Au by WC → density of states within about 0.4 eV of the Fermi level 0.322 states/eV per atom